Computed values

Q: What does DFT-PBEsol give for Ti<sub>2</sub>NbPt (Fm-3m, no. 225)?
A: The lowest zone-center optical phonon frequency (negative if imaginary) is 168.1 cm^-1, the total EPC strength λ is 0.454 and the conduction-electron mean free path at 300 K is 3.989 nm.

Task: estimate the rVV10 result for Hf3S4Te2 (P-3m1).
Answer: average DOS within approximately ±0.2 eV of the Fermi level 0.259 states/eV per atom, G<sub>H</sub> 20.65 GPa, isotropic Young's modulus in the Voigt–Reuss–Hill (VRH) scheme 51.52 GPa, elastic modulus C<sub>11</sub> 101.6 GPa, elastic modulus C<sub>12</sub> 20.14 GPa and elastic modulus C<sub>13</sub> 12.78 GPa

Task: estimate the DFT-PBEsol result for Rb<sub>2</sub>MgGeTe<sub>4</sub> (I-42m, no. 121) (under biaxial strain of -0.8% in the (100) plane).
Answer: calculated E<sub>g</sub> 0.67 eV

Q: What does DFT-PBEsol give for Hf2MoNi (P4/mmm) (on the lattice of Hf2MoPd)?
A: The average DOS within approximately ±0.2 eV of the Fermi level is 0.887 states/eV per atom and the mean Fermi speed is 3.544 10⁵ m/s.

Task: estimate the GAM result for Rb<sub>4</sub>BeAs<sub>2</sub> (R-3m, no. 166) (fixed Cs<sub>4</sub>BeAs<sub>2</sub> cell).
Answer: calculated minimum vertical band gap 0.377 eV

Task: estimate the DFT-PBEsol result for Ga<sub>5</sub>NP<sub>4</sub> (R3m, no. 160).
Answer: lowest zone-center optical phonon frequency (negative if imaginary) 56.34 cm^-1

Q: What does MACE-MPA-0+D3(BJ) (machine-learned potential) give for Ba<sub>2</sub>CuAgO<sub>3</sub> (Cm, no. 8)?
A: The ΔH<sub>f</sub> is -1.67 eV/atom.

Q: What does DFT-r2SCAN give for ordered CsK<sub>0.5</sub>Na<sub>1.5</sub>H<sub>2</sub>F (C2, no. 5)?
A: The electron effective mass m* is 0.65 mₑ.

Q: What does SevenNet-l3i5+D3(BJ) (machine-learned potential) give for Ga2TeSe (R3m) (remark: without LO-TO splitting)?
A: The highest Γ-point phonon frequency is 261 cm^-1.

Q: What does DFT (LDA) give for VHf2WC4 (Pmmm) (remark: doubtful: it includes the strain energy of another functional's geometry)?
A: The ΔH<sub>f</sub> is -0.53 eV/atom.

Task: estimate the DFT-PBEsol result for BaTiO3 (P21/m).
Answer: Debye temperature from elastic constants 324.8 K

Task: estimate the DFT-PBEsol result for Sb<sub>2</sub>O<sub>2</sub>S (Pnnm, no. 58).
Answer: bulk modulus 57 GPa

Task: estimate the PET-MAD-S 1.6 (machine-learned potential) result for TiMo<sub>2</sub>Si<sub>2</sub>C<sub>5</sub> (P3m1, no. 156).
Answer: bulk modulus 202 GPa

Task: estimate the MS0 result for Sr<sub>2</sub>Ca<sub>4</sub>TeSe<sub>5</sub> (C2, no. 5).
Answer: ΔH<sub>f</sub> -2.10 eV/atom

Q: What does BLYP give for CaPd<sub>2</sub>Ga<sub>3</sub> (P6/mmm, no. 191)?
A: The average DOS within approximately ±0.2 eV of the Fermi level is 0.521 states/eV per atom.

Task: estimate the HLE17 result for CuGaSnTe<sub>4</sub> (I-4, no. 82) (remark: doubtful).
Answer: electron effective mass m* 0.53 mₑ